Simulation summary

Crystal, Space group, System, Functional, Remark, Result
hydroxylated monoclinic HfO2(001) (bridging OH density 7.6 nm⁻²), -, "band of the bend of OH bonded to two Hf (the 3rd highest in wavenumber of 5 such; 4 modes per cell) at the reacting site after the step O-H* + HfCl4 → O-HfCl3* + HCl, 1.1 nm² cell", rev-vdW-DF2, not checked against measurements; the product may have lower forms, IIR per cell (E ⊥ surface) 21 km/mol
Si2N2O, Cmc21, "N on O's site, charge +1, spin 1, about Cs symmetry, nucleus: Si with 1 O at 1.62 Å and 3 N at 1.71 to 1.74 Å, 3.57 Å from the atom with the most spin, mean of 2 alike", PBEsol on HSE06 geometries, "HSE06, which gave the structure, may spread the hole too far", site spin magnetisation (Voronoi-cell integration) 0.001 electrons
neutral loss of OH on electron ionization of gaseous VO(OH)3 (products: VO(OH)2⁺ + OH + 2 e⁻), -, -, CCSD(T)//ωB97X-D3(BJ), not checked against measurements; some of this molecule's thresholds have a large triples correction, "Eth (thermochemical, 0 K) 12.90 eV"
clean W(110) surface versus an a-SiO2 surface with 4.1 OH groups per nm², -, "initial uptake of Hf(NO3)4 after the inhibitor aniline (100 Pa; a full layer wherever it stays), precursor at 10 Pa", transition-state theory on optB88-vdW//r2SCAN+rVV10 (no better than guessing on published processes), "r2SCAN+rVV10 missed its lab check on sticking probabilities; first steps on ideal surfaces, not a film's selectivity; one patch of a glass that a learned potential made; the slab has a lower form; this approach missed its lab check on selectivity; uptake on W(110) is rough", log10(R_W(110)/R_SiO2) for uptake at 250 °C 2.4; log10(R_W(110)/R_SiO2) for uptake at 350 °C 3.0